DFT results

HISS run on alpha-quartz SiO2 in P3221, vacancy of Si, net spin 0 μB at charge -2 and 1 μB at charge -3 (remark: a lower electronic state was found; an unsure charge correction; one vibration describes it poorly; such values missed their lab check) finished: S (q = -2, from the q = -3 geometry) = 110, effective harmonic phonon energy of the q = -2 potential energy curve in the -2/-3 configuration coordinate diagram = 39 meV, effective harmonic phonon energy of the q = -3 potential energy curve in the -2/-3 configuration coordinate diagram = 19 meV